DFT results

compound & case & method & remark & result \\
\hline
clean (111) surface of nickel with adsorbed chlorotrimethylsilane & 1.20 intact molecules per nm² & r2SCAN+rVV10 & - & d_min(Cl_ads-Ni_surf) 2.46 angstrom; maximum adsorption-induced Si–Cl bond length change 0.051 angstrom \\
BCl₃ on clean NiSi(010) (Pnma setting, b the shortest axis) & 0.89 intact molecules per nm² & r2SCAN+rVV10 & the thin slab distorts; the surface is metastable, as it has a lower form; at best metastable, as a reacted form is lower in r2SCAN+rVV10 & d_min(Cl_ads-Ni_surf) 2.40 angstrom; d_min(Cl_ads-Si_surf) 2.29 angstrom; d_min(B_ads-Si_surf) 2.08 angstrom; maximum adsorption-induced B–Cl bond length change 0.307 angstrom \\
SiHCl3 adsorbed on Ni-terminated δ-Ni2Si(100) (axes b < a < c) & - & rev-vdW-DF2 & some starts fell apart, so it may be short-lived & d_min(Cl–Ni), adsorbate Cl to surface Ni 2.27 angstrom; d_min(Si–Ni), adsorbate Si to surface Ni 2.19 angstrom; d_min(H–Ni), adsorbate H to surface Ni 1.50 angstrom; longest intra-adsorbate Cl-Si bond length 2.21 angstrom; intra-adsorbate Si–H bond length 1.90 angstrom \\